At the DFT (r2SCAN) level, 4H-silver (P6$_3$/mmc) (+1% uniaxial strain along [11-20]) shows a density of states within about 0.2 eV of the Fermi energy of 0.264 states/eV per atom, an average band velocity magnitude at E$_F$ of 14.38 10⁵ m/s, an elastic strain energy of 0.025 meV per atom and a uniaxial normal stress (compression negative) of 0.428 GPa.
At the GAM level, Ga$_2$SbP (Pmc2$_1$) shows an incompressibility of 54 GPa.
At the DFT (r2SCAN) level, Y$_4$SeTe$_5$ (C2/m) (+2.4% biaxial strain in the (010) plane, other dimensions held) shows an elastic strain energy of 9.254 meV per atom and an average of the two in-plane principal stresses (tension taken as positive) of 1.726 GPa.
At the DFT (r2SCAN) level, Lu$_3$NbO$_7$ (Pnma) (remark: doubtful) shows an effective mass of electrons of 2.49 m_e.
According to DFT (LDA), Ni3Si (Fm-3m) has an enthalpy of formation of -0.45 eV per atom. Experimentally, Ni3Si (Pm-3m) has a formation enthalpy of -149.1 kJ/mol (298 K).
According to rev-vdW-DF2, C$_2$Cl$_4$ (P2$_1$/c) (at 2 GPa) (remark: doubtful: two programs disagree under rev-vdW-DF2) has an effective mass of electrons of 2.16 m_e.
According to hybrid DFT (HSE06), Cr2Pd3Pt5 (Pm) (spins ferromagnetic) (remark: doubtful: the cell isn't fully relaxed) has an atomic volume of 15.0 Å3/atom.
At the hybrid DFT (HSE06) level, CdZn$_3$S$_2$Se$_2$ (Pmm2) shows an enthalpy of formation of -0.87 eV per atom.
At the DFT-PBEsol level, ScInAl$_2$N$_4$ (Cmmm) shows a wavenumber of the lowest-lying optical phonon at the Brillouin zone centre (negative if imaginary) of -95.26 cm^-1.
According to hybrid DFT (HSE06), KNaLiAg$_3$P$_2$ (R3m) (on the lattice of KNaLiAu3P2) has a median energy of optical excitations of 3.519 eV.
At the rVV10 level, CIN (R3m) shows an incompressibility of 15 GPa.
At the MACE-MPA-0 (machine-learned potential) level, Sc$_{10}$CoRu (P$\bar{1}$) shows an enthalpy of formation of -0.15 eV per atom.
At the hybrid DFT (HSE06) level, ZnCdSe$_4$ (P2$_1$/c) shows an atomic volume of 22.8 Å3/atom.
According to SevenNet-0 (machine-learned potential), Ca$_2$Cu$_3$Zn (R$\bar{3}$m) has an incompressibility of 60 GPa.
According to HSE06+D3, face-centered cubic argon has an atomic volume of 42.8 Å3/atom.
According to rMS-RPBEl, Ba7Bi3S2 (I4/mmm) has a density of states within about 0.4 eV of the Fermi energy of 0.468 states/eV per atom.